DFT results

Q: What does PBE+D3(BJ) give for Hf2I3Br3 [Pm]?
A: The average distance from the Hf site to its 8 nearest neighbors is 2.860 Å.

Q: What does PBEsol give for Cd4HfCaSb4 [P2/m]?
A: The average distance from the Hf site to its 8 nearest neighbors is 3.011 Å.

Q: What does rVV10 give for HfMo3Te8 [Pm]?
A: The average distance from the Hf site to its 8 nearest neighbors is 2.950 Å.